Formula  System  Functional  Remark  Result
amorphous mixed oxide of indium, gallium and zinc in the atomic proportions 1:2:1  O atom (bonded to 1 In, 1 Ga and 1 Zn; 3.73 Å from the defect) at an O vacancy (charge +2; the missing O was bonded to 1 In, 1 Ga and 2 Zn; nearest metals Ga at 2.5 Å, In at 2.6 Å, Zn at 2.6 Å, Zn at 3.4 Å and Ga at 3.5 Å)  LAK on r2SCAN geometries  such values missed their lab check; a learned potential made the glass  NQCC C_Q for ¹⁷O 5.13 MHz
monoclinic HfO2  fluorine-niobium pair (F_{O}–Nb_{Hf}), charge +1, spin 1/2, on the O site with 3 Hf at a mean 2.08 Å, about C1 symmetry, nucleus: O with 1 Nb at 2.08 Å and 3 Hf at 2.17 to 2.28 Å, 2.08 Å from the atom with the most spin  HSE06  -  ¹⁷O isotropic hyperfine coupling constant 2.27 MHz; anisotropic ¹⁷O hyperfine coupling constant b (A∥ = a + 2b) -4.12 MHz; eQV_zz/h at the ¹⁷O nucleus -1.64 MHz; quadrupolar asymmetry parameter ηQ 0.69; ∫(ρ↑ − ρ↓) dV over the atom's Voronoi cell 0.031 electrons; p contribution to the site's PAW-sphere spin magnetisation 0.008 electrons